First-principles data

Crystal & Symmetry & Theory & Maximum eigenvalue of the hole effective-mass tensor [m0] & Vertical energy spacing from the valence band edge to the next band below [eV] & Smallest vertical gap to the next band up among states near the conduction band edge [eV] & Smallest energy separation to the next band among states near the valence band maximum [eV] & Magnitude of the exchange splitting of the conduction band edge [eV] & Energy separation between the VBM and the opposite-spin valence band edge [eV] \\
\hline
Ca2Mn4As3P & P-3m1 & r²SCAN+rVV10 & 1.36 & 0.00 & 0.00 & 0.00 & 0.00 & 0.00 \\